{"formula": "3C-carborundum", "sg": "#216", "case": "complex of an O-on-C substitution and an O-on-C substitution, most stable geometry for each charge state", "xc": "DFT-r2SCAN", "remark": "the pair may not be bound; not checked against measurements", "lowest of the three principal elastic dipole components, charge +4, Fermi level pinned to the VBM (positive = lattice dilation) [eV]": -2.2, "intermediate principal value of the elastic dipole tensor (positive = expansive) for charge state +4, Fermi level at the VBM [eV]": -1.2, "largest elastic dipole eigenvalue at charge +4, Fermi energy at the valence-band maximum (positive if the lattice expands) [eV]": 2.8}
{"formula": "freestanding (010)-oriented ZrO2 thin film 7 cation layers thick, cut from the ferroelectric orthorhombic Pca2_1 phase", "case": "polar c axis, bare surfaces", "xc": "HSE06 on r²SCAN+rVV10 geometries", "remark": "this method missed its lab check; the k-mesh can miss a band edge", "IP (bulk VBM, higher-vacuum-level side) [eV]": 8.44, "ionization energy from the bulk VBM at the surface with the lower vacuum level [eV]": 8.32}
{"formula": "low-density amorphous InGaZnO4 (5.53 g/cm³)", "case": "Ga atom (neighbours O at 1.82, 1.85 and 1.87 Å; nearest metal Zn at 2.88 Å; 1.65 Å from the defect) with the most spin in its sphere at an O vacancy (charge +1; the missing O was bonded to 1 In and 2 Ga; nearest metals Ga at 1.7 Å, In at 2.2 Å, Ga at 2.5 Å, Zn at 3.0 Å and Ga at 3.5 Å)", "xc": "HSE06 on r²SCAN geometries", "remark": "a learned potential made the glass; it may ionize in a larger cell; this form is never the stable one in HSE06", "Ns↑ − Ns↓ in the atom's PAW sphere [electrons]": 0.097, "p component of the local spin magnetization in the PAW sphere [electrons]": 0.099, "nd↑ − nd↓ in the atom's PAW sphere [electrons]": 0.011}
{"formula": "Zr(NMe2)4 adsorbed on bare CoSi2(111), ending in a Si-Co-Si trilayer", "case": "non-dissociative adsorption, θ = 0.91 nm⁻²", "xc": "r²SCAN+rVV10", "remark": "not checked against measurements", "E_ads (negative for stable adsorption) [eV]": -4.20}
{"formula": "freestanding (011)-oriented Hf0.5Zr0.5O2 thin film 8 cation layers thick, cut from the ferroelectric orthorhombic Pca2_1 phase", "case": "polar axis c, Hf and Zr in alternate planes, at +3% biaxial strain, with 1 × (OH⁻ added on the positive face and H⁺ added on the negative face) per 40 Å² cell", "xc": "one-shot HSE06 on r²SCAN+rVV10 orbitals and geometries", "remark": "this method missed its lab check; sensitive to the arrangement of H; the k-mesh can miss a band edge", "depth of the bulk valence band maximum below the vacuum level of the positive polar face [eV]": 8.28, "E_vac − E_VBM(bulk) at the negative polar surface [eV]": 6.51}
{"formula": "Si0.5Ge0.5(100)-(2×1):H with one H per dimer atom", "case": "O atom (bonded to 2 Si of the surface) of reacted MoO2Cl2 (split into Cl2HMoO (with H from the slab, on Ge) and O (on Si)), surface concentration Γ = 0.82 nm⁻²", "xc": "r²SCAN on r²SCAN+rVV10 geometries", "remark": "one random arrangement of the alloy; other products may be lower", "ground-state Bader charge of O [e]": -1.66, "Bader charge of O with the core hole (hole charge included) [e]": -0.99, "core-hole-induced increase in the adsorbate's Bader electron count (overestimates CT)": 0.20}
{"formula": "reaction Al(Me-amd)* → Al* + Me-amd* on Al-terminated θ-CuAl2(001) precovered with 10.9 Al per nm²", "case": "1.46 nm² cell, Me-amd: N,N'-dimethylacetamidinate", "xc": "RPBE//rev-vdW-DF2", "remark": "an adsorbed state may be short-lived; the saddle has no imaginary mode on a rigid slab; the surface itself rearranges", "transition-state energy relative to the separately adsorbed products [eV]": 0.72}
{"formula": "gaseous Si(nBu)F2", "case": "name: butyldifluorosilicon", "xc": "B2GP-PLYP-D3(BJ)//ωB97X-D3(BJ)", "remark": "not checked against measurements", "vertical ionisation energy (VIE) [eV]": 8.48, "IE_ad [eV]": 6.98, "EA_vert [eV]": 0.84, "VDE (anion) [eV]": 2.15}
{"formula": "wurtzite AlN with Y on 16.7% of the cation sites", "case": "(0001) film at -1% biaxial strain, one quasi-random Al40Y8N48 cell, single domain", "xc": "DFT (LDA)", "remark": "not checked against measurements", "elastic constant C11 [GPa]": 321, "elastic constant C12 [GPa]": 153, "elastic constant C13 [GPa]": 128, "elastic constant C33 [GPa]": 297, "elastic constant C44 [GPa]": 86}
{"formula": "organosilicate glass (SiCOH) with CH2 as a quarter of its bridges (modelled as Si32C16O48H32)", "case": "reaction Si-O + H2O → Si-OH + H-O of one molecule with one Si-O bond, at one 1.62 Å bond picked for a low product, with the attacked Si bonded to 4 O, and the leaving O to 2 Si at an angle of 162° to the bond", "xc": "r²SCAN on r²SCAN+rVV10 geometries", "remark": "the same calculation in r2SCAN+rVV10 missed its lab check on reaction energies; the glass is a bond-switching model", "ΔE_rxn (vs. free molecule + empty glass, negative = favourable) [eV]": -0.26}
{"formula": "Li-for-Zn substitution at the (10-10) 180° domain wall of wurtzite-structure ZnO", "case": "zigzag IDB* wall, defect charge q = -1, A_wall = 101 Å² per defect, flat-wall switching path", "xc": "HSE06 on r²SCAN+rVV10 geometries", "remark": "not checked against measurements", "ΔE‡ for motion of the undefected domain wall, same area of wall [eV]": 1.474}
{"formula": "N2 adsorbed on bare Mo(110)", "case": "coverage 0.89 per nm², intact", "xc": "vdW-DF2", "remark": "the same calculation in r2SCAN+rVV10 missed its lab check", "E_ads (negative for stable adsorption) [eV]": -0.70}